DFT results

Crystal; System; Method; Remark; sum of the net atomic Bader charges over the adsorbate [e]; Vacuum level shift upon adsorption [eV]
tBuCOOH adsorbed on amorphous SiO2 with 2.1 OSiMe3 and 2.1 OH per nm²; coverage 0.69 per nm², intact; r²SCAN+rVV10; "distant slab atoms move, so it may depend on the cell's size; one small patch, and a learned potential made the glass; the surface is metastable, as it has a lower form; at best metastable, as a reacted form is lower in r2SCAN+rVV10"; -0.01; -0.39